Crystal	Space group	Method	ΔHf [eV/atom]
HfPd2Ag	P4/mmm, no. 123	r²SCAN	-0.58